B2GP-PLYP-D3(BJ)//ωB97X-D3(BJ) run on dipolar dissociation (DD) channel e⁻ + GeF3Br → F⁻ + [GeF2Br]⁺ + e⁻ (gas phase) (remark: not checked against measurements) finished: reaction threshold energy from thermochemistry at 0 K = 10.96 eV